Computed values

Q: What does PBEsol ΔSCF on r²SCAN geometries give for a complex of a silicon dopant on a gallium site and the oxygen self-interstitial (Si(Ga)–O(i)) in monoclinic Ga2O3 (charge -1, on the Ga site with 4 O at 1.84 to 1.87 Å, atom: Si with 5 O at 1.70 to 1.78 Å, part of the defect) (remark: such values missed their lab check; the frozen core may make Si's shifts 10 to 20% too large)?
A: The core-level Si 2p binding-energy shift (relative to Si on Ga's site at charge +1) is -1.05 eV.

Q: What does r²SCAN-D4//ωB97X-D3(BJ) give for the gas-phase dissociative ionization e⁻ + Sb(OMe)2 → Sb(OMe)⁺ + OCH3 + 2 e⁻ (remark: not checked against measurements)?
A: The thermochemical threshold energy at 0 K is 10.46 eV.

Task: estimate the rev-vdW-DF2 result for one Ag atom on defect-free freestanding single-layer 1H-TaS2 (remark: the same calculation in r2SCAN+rVV10 missed its lab check).
Answer: binding energy (at its deepest site, against the free atom, positive if bound) 2.03 eV, energy relative to the free atom (at the transition state for passing through) 2.19 eV, energy relative to bulk Ag (at its deepest site) 0.73 eV and energy relative to bulk Ag (at the transition state for passing through) 4.95 eV

Q: What does HISS + one-dimensional multiphonon theory with HSE06 coupling give for a calcium dopant on a zirconium site (Ca(Zr)) in m-ZrO2 (net spin moment: 1 μB for charge -1, 0 μB for charge -2) (remark: one charge is never the lowest (negative U); the host also self-traps holes; from an extrapolated curve; near or past the s-wave limit, so it only shows fast capture; such values missed their lab check badly, and real capture can be far faster)?
A: The direct multiphonon capture cross-section at 300 K (hole capture at charge -2) is 2.7e-12 cm².

Task: estimate the transition-state theory on rev-vdW-DF2//r²SCAN+rVV10 result for the reaction Cl* + H* → HCl(g) (recombinative desorption; both atoms leave one Ge atom) with both atoms from the first of two neighbouring top atoms that aren't dimerised (GeH-Cl and SnH-H) on otherwise H-passivated Ge(001)-2×1 surface (slab model with a 2.56 nm² lateral cell) (remark: r2SCAN+rVV10 missed its lab check on barriers).
Answer: log10 of the rate constant of crossing the barrier in s⁻¹ (300 °C) -0.2, log10 of the rate constant of crossing the barrier in s⁻¹ (400 °C) 1.9 and log10 of the rate constant of crossing the barrier in s⁻¹ (500 °C) 3.5

Task: estimate the r²SCAN on r²SCAN+rVV10 geometries result for an N atom (bonded to 2 C and Hf, and to Ga of the surface) of intact adsorbed Hf(NMe2)4 on clean amorphous InGaZnO4 surface (0.86 nm⁻² coverage) (remark: one small patch, and a learned potential made the glass; partly dissociated, with a bond stretched by over 18%).
Answer: Bader charge of N (ground state) -1.28 e, Bader charge of N (with the core hole, counting its charge) -1.21 e and adsorbate's gain of Bader electrons with the core hole (which overstates the charge transfer) 0.24

Task: estimate the r²SCAN+rVV10 result for an O atom (bonded to H and C, and to Ir of the surface) of intact adsorbed CF3COOH on clean Ir(111) surface (0.98 nm⁻² coverage).
Answer: bond length O-H 0.97 Å, bond length O-C 1.51 Å, bond length O-Ir (to the surface) 2.18 Å and height above the adsorbate-free surface's top heavy atom 2.1 Å

Task: estimate the hybrid DFT (HSE06) result for a complex of a nitrogen dopant on an oxygen site and a nitrogen dopant on an oxygen site (N(O)–N(O)) in monoclinic HfO2 (charge +1, spin 1/2, on the O site with 3 Hf at a mean 2.08 Å and the O site with 3 Hf at a mean 2.08 Å, about C1 symmetry, nucleus: O with 4 Hf at 2.15 to 2.26 Å, 5.03 Å from the atom with the most spin).
Answer: net p spin on the atom (in its PAW sphere) 0.005 electrons

Q: What does DFT (r2SCAN) give for wurtzite Al0.67Sc0.33N co-doped with Ca (2.08% of cation sites) and Hf (2.08% of cation sites) (no applied stress, one SQS realization with cell contents Al30Sc16HfCaN48) (remark: the same calculation in HSE06 missed its lab check)?
A: The theoretical band gap (counting any defect levels) is 3.78 eV.

Q: What does DFT-PBEsol give for a tin dopant on an arsenic site (Sn(As)) in B3 AlAs (q = -1)?
A: The on-site force constant of Sn (in any direction) is 10.8 eV/Å².

Task: estimate the hybrid DFT (HSE06) result for an arsenic dopant on an aluminum site (As(Al)) in w-AlN (charge -3, spin 1/2, about C1 symmetry, nucleus: N with 4 Al at 1.81 to 2.04 Å, 2.42 Å from the atom with the most spin) (remark: this charge is never the stable one).
Answer: net p spin on the atom (in its PAW sphere) 0.022 electrons

Q: What does RPBE ΔSCF on r²SCAN+rVV10 geometries give for an N atom (in N2; bonded to N, and to Ru of the surface) of reacted N2O (split into N2 (on Ru) and O (on Al and Ru)) on clean RuAl(110) slab (1.00 nm⁻² coverage) (remark: its lab check passed, but had no case like this; other products may be lower)?
A: The core-level N 1s binding energy (from the Fermi level, calibrated to one measured line) is 400.15 eV.

Task: estimate the ωB97M-V//ωB97X-D3(BJ) result for the gas-phase dissociation InCl2(OCH2CF3)⁻ → InCl(OCH2CF3)⁻ + Cl (remark: not checked against measurements).
Answer: dissociation energy at 0 K 2.77 eV

Q: What does ωB97M-V//ωB97X-D3(BJ) give for gaseous AlMeCl (name: chloro(methyl)aluminium)?
A: The change in the cation's energy on relaxing from the neutral's geometry is -0.92 eV and the change in the anion's energy on relaxing from the neutral's geometry is -0.37 eV.

Task: estimate the DFT (r2SCAN) result for the asymmetric 33.6° grain boundary (-2 -13 5)/(-3 -3 2) (Σ33) in fcc Ag.
Answer: radius of the largest interstitial hole, to the nearest nucleus 2.27 Å

Task: estimate the optB88-vdW//rev-vdW-DF2 result for the dissociation of adsorbed CH3CH(C)CH3 into adsorbed CH3C(C)CH3 and H on the Al/Co-terminated CoAl(110) surface (remark: the same calculation in rev-vdW-DF2 missed its lab check).
Answer: activation barrier from the adsorbed reactant 0.71 eV

Q: What does rev-vdW-DF2 give for Hacac adsorbed on Si-terminated IrSi(011) (axes b < a < c) (Hacac: acetylacetone (enol))?
A: The zero-point energy change on adsorption is 0.04 eV, the net Bader charge on the adsorbate is -0.89 e, the work function change on adsorption (one adsorbate per 1.57 nm²) is -0.59 eV and the highest harmonic wavenumber of the adsorbate is 3059 cm-1.

Q: What does ωB97M-V//ωB97X-D3(BJ) give for gaseous RhF4 (name: rhodium tetrafluoride) (remark: not checked against measurements)?
A: The vertical ionization energy is 13.14 eV, the vertical electron affinity is 4.75 eV, the adiabatic electron affinity is 5.12 eV and the anion vertical detachment energy is 5.44 eV.

Task: estimate the r²SCAN ΔSCF on r²SCAN+rVV10 geometries result for a C atom (in C2H6GaO; bonded to 2 H, C and Ga) of the adsorbed product of the step O-GaEt2* + H2O → O-GaEt(OH)* + C2H6 (earlier: GaEt3 binds at O-H and loses Et as C2H6) on hydroxylated wurtzite ZnO(0001), with 5.6 bridging OH per nm² (coverage 0.92 per nm²) (remark: its lab check passed, but had no case like this; the slab has an unscreened polarization field; the slab's own field lowers the top's lines by roughly 0.2 eV against the substrate's; the product may have lower forms).
Answer: core-level C 1s binding energy (from the vacuum level of the adsorbate-free surface, calibrated to one measured line) 287.56 eV

Q: What does transition-state theory on rev-vdW-DF2//r²SCAN+rVV10 give for the etch step (*O)2Si(OH)2 + HF(g) → (*O)2SiF(OH) + H2O(g) (HF replacing OH, with a neighbouring group of the surface as the proton's relay) on α-quartz SiO2(0001) with 9.7 OH per nm², all in geminal Si(OH)2 pairs (periodic surface cell, 1.44 nm² in area) (remark: r2SCAN+rVV10 missed its lab check on barriers; a lower path may exist)?
A: The log10 of the rate of crossing the barrier in s⁻¹ (from the gas at 1 Torr, per free site, 25 °C) is -9.8, the log10 of the rate of crossing the barrier in s⁻¹ (from the gas at 1 Torr, per free site, 250 °C) is -4.8, the log10 of the rate of crossing the barrier in s⁻¹ (from the gas at 1 Torr, per free site, 600 °C) is -2.1, the log10 of the rate constant of crossing the barrier in s⁻¹ (from the adsorbed state, 25 °C) is -8.2, the log10 of the rate constant of crossing the barrier in s⁻¹ (from the adsorbed state, 250 °C) is 0.5 and the log10 of the rate constant of crossing the barrier in s⁻¹ (from the adsorbed state, 600 °C) is 5.0.

Task: estimate the DFT (r2SCAN) result for a Si dangling bond (backed by three Si, a centre of the Pb family) near the interface of nitrided SiO2 layer on Si(001) (distance from interface 1 into the Si: 1.0 Å) (remark: one site in one model; shallow levels aren't counted).
Answer: stable charge across the gap of Si 0.00 e

Q: What does DFT-PBEsol give for the vacancy-mediated Pd self-diffusion jump in trigonal Pd2Al3 (P-3m1) (jump distance 4.22 Å, fractional displacement (1, 1, 0)) (remark: not checked against measurements; the jump passes through an intermediate minimum)?
A: The energy barrier is 2.30 eV.

Q: What does DFT-PBEsol give for hydrogen diffusing interstitially in zinc-blende GaAs (F-43m) (path: the lowest for long-range travel, charge +1) (remark: the same calculation in r2SCAN missed its lab check)?
A: The migration volume (positive if pressure raises the barrier) is -6.4 Å³, the slope of the migration barrier with tensile biaxial strain in the (001) plane (minimum over orientations) is 19 meV/%, the slope of the migration barrier with tensile biaxial strain in the (001) plane (maximum over orientations) is 53 meV/%, the slope of the migration barrier with tensile strain under uniaxial stress along [110] (minimum over orientations) is 6 meV/% and the slope of the migration barrier with tensile strain under uniaxial stress along [110] (maximum over orientations) is 46 meV/%.

Task: estimate the transition-state theory on HSE06-D3(BJ)//r²SCAN+rVV10 result for H2 adsorbed on a full inhibitor layer of acetic acid (bound by AcOH + NH2* → C2H3O2* + NH3; 4.3 per nm²) on a-Si3N4 surface bearing 4.3 NH2 groups and 4.3 NH groups per nm² (A = 1.16 nm², P = 10 Pa) (remark: r2SCAN+rVV10 missed its lab check on layers' densities and losses; one patch of a glass that a learned potential made; the slab has a lower form).
Answer: log10 of the equilibrium fractional coverage by the intact molecule, ignoring reactions (250 °C) -7.3